First-principles data

| Formula | Symmetry | Method | Volume [Å³/atom] |
|---|---|---|---|
| ordered Mg₀.₈Zn₀.₂Se | P3m1, No. 156 | r2SCAN+rVV10 | 25.3 |